Computed values

compound, space group, method, remark, result
KNaLiPS4, I-4, HSE06, -, calculated E_g^dir 3.81 eV; bandgap calculated with spin–orbit coupling (SOC) 3.79 eV
InVO2(SeO3)2, Pm, HSE06, -, calculated E_g^dir 3.19 eV; bandgap calculated with spin–orbit coupling (SOC) 3.19 eV
RbDy2Ag3Te5, Cmcm, HSE06, 4f levels left out, "calculated E_g^dir 1.71 eV; bandgap calculated with spin–orbit coupling (SOC) 1.38 eV; calculated direct gap E_g,dir with spin-orbit coupling included 1.53 eV"
BaCr2O4, Pmmn, HSE06, -, calculated E_g^dir 4.12 eV
Ac2PuO6, Pnnm, HSE06, -, calculated E_g^dir 2.79 eV
Na3Ba3BiAs2, P-62m, HSE06, -, "calculated E_g^dir 1.32 eV; bandgap calculated with spin–orbit coupling (SOC) 1.04 eV; calculated direct gap E_g,dir with spin-orbit coupling included 1.04 eV"
cesium hexachloroselenate, Fm-3m, r2SCAN+rVV10, -, calculated E_g^dir 2.91 eV
Rb2PtH6, Fm-3m, HSE06, -, "calculated E_g^dir 5.08 eV; bandgap calculated with spin–orbit coupling (SOC) 4.94 eV; calculated direct gap E_g,dir with spin-orbit coupling included 4.94 eV"
CsNdZnTe3, Cmcm, HSE06, 4f levels left out, "calculated E_g^dir 2.06 eV; bandgap calculated with spin–orbit coupling (SOC) 1.78 eV; calculated direct gap E_g,dir with spin-orbit coupling included 1.84 eV"
CsAgGeF6, P312, HSE06, -, "calculated E_g^dir 5.08 eV; bandgap calculated with spin–orbit coupling (SOC) 4.95 eV; calculated direct gap E_g,dir with spin-orbit coupling included 4.95 eV"
UB12H12, P31c, HSE06, -, calculated E_g^dir 1.57 eV
RbBrCl6, C2/m, HSE06, -, calculated E_g^dir 3.17 eV; bandgap calculated with spin–orbit coupling (SOC) 3.15 eV
C14H17ClN2OS2, P-1, HSE06, -, calculated E_g^dir 4.06 eV; bandgap calculated with spin–orbit coupling (SOC) 4.01 eV
Ti2Co2BiSb, Pm, HSE06, -, "calculated E_g^dir 1.25 eV; bandgap calculated with spin–orbit coupling (SOC) 1.21 eV; calculated direct gap E_g,dir with spin-orbit coupling included 1.21 eV"
PbCePa2O8, I-4m2, HSE06, -, "calculated E_g^dir 1.43 eV; bandgap calculated with spin–orbit coupling (SOC) 1.19 eV; calculated direct gap E_g,dir with spin-orbit coupling included 1.28 eV"
CsKSnO3, C2/c, HSE06, -, "calculated E_g^dir 3.84 eV; bandgap calculated with spin–orbit coupling (SOC) 3.81 eV; calculated direct gap E_g,dir with spin-orbit coupling included 3.84 eV"